Calculated properties

1. Hf3TiPt18In2 in I4mm: GGA-PBEsol E_f -0.87 eV atom⁻¹
2. Nb2SSe3 in P-6m2, neutral S-on-Se antisite (site 3 of 3), 36-atom cell, from the pure elements: rVV10 formation energy E_f -0.57 eV
3. CdZn2Se2Te in P3m1: r2SCAN+rVV10 mean atomic volume 26.2 Å^3/atom
4. Y2VIr3 in R-3m, W substituting for V, 1 in 4: r²SCAN lattice constant a 5.566 angstrom, length of lattice vector c 12.00 angstrom, average bond length at the dopant site (6 nearest neighbors) 2.591 angstrom, relative change in mean atomic volume 0.918 %
5. MnFe3Ni(11-20) slab in R3m, slab thickness = 8.5 Å: GGA-PBEsol (remark: doubtful) WF 4.23 eV
6. VWAl in P3m1: HSE density of electronic states g(E) within roughly 0.2 eV on either side of the Fermi level 0.190 states/eV per atom, Fermi velocity averaged over the Fermi surface 6.674 10⁵ m/s
7. fluorite-type purple plague, cadmium replacing gold (CdAu), 1 out of 8: r²SCAN lattice constant a 6.034 angstrom, average bond length at the dopant site (8 nearest neighbors) 2.702 angstrom, relative change in mean atomic volume 1.408 %
8. Ba4SbBr5(110) slab in C2/m, slab thickness = 14.2 Å: HSE electron affinity (EA) 2.07 eV
9. Ba2InO4(001) slab in I4/mmm, slab thickness = 13.2 Å: SG4 computed bandgap energy 0.00 eV
10. MgBi2O6 in P42/mnm, phosphorus replacing bismuth (PBi), 1 out of 8: r²SCAN lattice constant a 4.841 angstrom, length of lattice vector c 9.487 angstrom, average bond length at the dopant site (6 nearest neighbors) 1.830 angstrom, relative change in mean atomic volume -2.893 %
11. ordered Si0.5Ge0.125Sn0.375 in Pmm2, neutral germanium-site vacancy (VGe), 32-atom supercell, elemental reference states: MACE-MPA-0 (machine-learned potential) formation energy E_f 1.06 eV
12. Sc4IrCu2Al in R-3m: HSE density of electronic states g(E) within roughly 0.4 eV on either side of the Fermi level 0.477 states/eV per atom
13. lithium niobite (LiNbO2), tin replacing niobium (SnNb), 1 out of 8: DFT-LDA (remark: doubtful: the moment doesn't fit the electron count, so bands are partly filled on this k-mesh) net magnetic moment of the simulation cell (spin only) 0.867 μ_B, maximum local spin moment 0.117 μ_B
14. V5Sb4 in I4/m, tungsten replacing vanadium (W(V)) (12-fold site), 1 out of 15: GGA-PBEsol density of electronic states g(E) within roughly 0.4 eV on either side of the Fermi level 0.686 states/eV per atom
15. La6BiAs3Te2 in P-1, neutral tellurium on the arsenic site (TeAs) (site 2 of 2), 36 atoms per supercell: TM density of electronic states g(E) within roughly 0.4 eV on either side of the Fermi level 0.404 states/eV per atom
16. Pd4Au4Ag, thin (100)-oriented layer, thickness ≈ 8 Å, indices referred to the ordered cell: r²SCAN density of electronic states g(E) within roughly 0.2 eV on either side of the Fermi level 0.784 states/eV per atom